Simulation summary

film of InSb (111)A on hexagonal MoS2 (0001) by r2SCAN+rVV10 with HSE06 band edges -> barrier height for holes going from InSb to MoS2 1.05 eV, barrier height for electrons going from MoS2 to InSb -0.310 eV
film of CaCrO4 (101) on WSe2 (0001) by r2SCAN+rVV10 with HSE06 band edges -> barrier height for holes going from CaCrO4 to WSe2 -1.70 eV, barrier height for electrons going from WSe2 to CaCrO4 0.440 eV
film of InN (11-20) on tetragonal GeO2 (110) by r2SCAN+rVV10 with HSE06 band edges -> barrier height for holes going from InN to GeO2 1.31 eV, barrier height for electrons going from GeO2 to InN -1.76 eV
film of Ba3W2O9 (11-20) on AuBr (001) by r2SCAN+rVV10 with HSE06 band edges -> barrier height for holes going from Ba3W2O9 to AuBr 0.0880 eV, barrier height for electrons going from AuBr to Ba3W2O9 2.51 eV
film of ZrSe2 (0001) on Mg2Si (111) by r2SCAN+rVV10 with HSE06 band edges -> barrier height for holes going from ZrSe2 to Mg2Si -0.707 eV, barrier height for electrons going from Mg2Si to ZrSe2 -0.399 eV
film of BAs (100) on CaO (100) by r2SCAN+rVV10 with HSE06 band edges -> barrier height for holes going from BAs to CaO 3.51 eV, barrier height for electrons going from CaO to BAs -0.0502 eV
film of CaMnO3 (001) on Cu3VS4 (110) by r2SCAN+rVV10 with HSE06 band edges -> barrier height for holes going from CaMnO3 to Cu3VS4 -1.66 eV, barrier height for electrons going from Cu3VS4 to CaMnO3 -1.76 eV
film of InGa3N4 (010) [wurtzite (11-20)] on ZnO (11-20) by r2SCAN+rVV10 with HSE06 band edges -> barrier height for holes going from InGa3N4 to ZnO 0.996 eV, barrier height for electrons going from ZnO to InGa3N4 0.662 eV
I-42d MgGeAs2(110) on Fd-3m Si(111) by r2SCAN+rVV10 with HSE06 band edges -> barrier height for holes going from MgGeAs2 to Si -0.335 eV, barrier height for electrons going from Si to MgGeAs2 0.0622 eV
film of GaS (0001) on InAs (110) by r2SCAN+rVV10 with HSE06 band edges -> barrier height for holes going from GaS to InAs -0.967 eV, barrier height for electrons going from InAs to GaS 1.02 eV
film of CaO (100) on cubic CdSe (110) by r2SCAN+rVV10 with HSE06 band edges -> barrier height for holes going from CaO to CdSe -0.645 eV, barrier height for electrons going from CdSe to CaO 3.28 eV
P63/mmc SrCuAs(10-10) on I4/mmm BaO2(001) by r2SCAN+rVV10 with HSE06 band edges -> barrier height for holes going from SrCuAs to BaO2 2.84 eV, barrier height for electrons going from BaO2 to SrCuAs -0.489 eV